First-principles data

crystal	symmetry	case	method	remark	result
Ir5Ni	P4/mmm	+1% (110) biaxial strain	DFT-PBEsol	-	lowest optical phonon frequency at Γ (imaginary shown as negative) 75.46 cm-1
NaMnCl3	R-3	-3% biaxial strain in the (11-20) plane	DFT-HSE06	-	lowest optical phonon frequency at Γ (imaginary shown as negative) 85.58 cm-1
hcp Al	-	-	DFT-PBEsol	-	lowest optical phonon frequency at Γ (imaginary shown as negative) 146.9 cm-1
InSnCu4	F-43m	-	MACE-MPA-0 (machine-learned potential)	-	lowest optical phonon frequency at Γ (imaginary shown as negative) 64.15 cm-1
LaZrPO6	P312	-	DFT-r2SCAN	-	lowest optical phonon frequency at Γ (imaginary shown as negative) 72.05 cm-1; orientationally averaged electronic relative permittivity εr,∞ 3.888; long-wavelength index of refraction (isotropic average) 1.972; ne − no -0.109
AgCuCdGeSe4	I-4	-	DFT-r2SCAN	-	lowest optical phonon frequency at Γ (imaginary shown as negative) 34.12 cm-1
Fe2Co	I4/mmm	-	MACE-MPA-0 (machine-learned potential)	-	lowest optical phonon frequency at Γ (imaginary shown as negative) 204.3 cm-1
MgZnHgO3	P2/m	+2% axial strain in the [001] direction	DFT-PBEsol	-	lowest optical phonon frequency at Γ (imaginary shown as negative) 65.09 cm-1
SrGdO4	Cm	in the SrLaO4 lattice	DFT-PBEsol	doubtful: the cells may be in different spin or electronic states, so their differences needn't come from the stated change	lowest optical phonon frequency at Γ (imaginary shown as negative) 100.5 cm-1
PtNi3O6	R3	+3% equibiaxial strain in (0001), other strain components zero	MACE-MPA-0 (machine-learned potential)	-	lowest optical phonon frequency at Γ (imaginary shown as negative) 143.8 cm-1
TiF	R-3m	-2% (0001) biaxial strain	r2SCAN+D3(BJ)	-	lowest optical phonon frequency at Γ (imaginary shown as negative) 127.9 cm-1
ilmenite-type ZnTiO3	-	-	DFT-r2SCAN	-	lowest optical phonon frequency at Γ (imaginary shown as negative) 138.1 cm-1; orientationally averaged electronic relative permittivity εr,∞ 5.316; long-wavelength index of refraction (isotropic average) 2.306; ne − no -0.226
hexagonal LiO	P63/mmc	+2% biaxial strain in the (11-20) plane	DFT-r2SCAN	-	lowest optical phonon frequency at Γ (imaginary shown as negative) 116.1 cm-1; orientationally averaged electronic relative permittivity εr,∞ 2.846; long-wavelength index of refraction (isotropic average) 1.687
Ca4SSe2Te	P-4m2	-	DFT-PBEsol	-	lowest optical phonon frequency at Γ (imaginary shown as negative) 39.45 cm-1; orientationally averaged electronic relative permittivity εr,∞ 4.816; long-wavelength index of refraction (isotropic average) 2.195; ne − no -0.035
NbW5	P-3m1	-	SevenNet-l3i5 (machine-learned potential)	-	lowest optical phonon frequency at Γ (imaginary shown as negative) 111.3 cm-1
WRu2Zn	Fm-3m	under 5 GPa pressure	PET-OMat-S (machine-learned potential)	-	lowest optical phonon frequency at Γ (imaginary shown as negative) 136.2 cm-1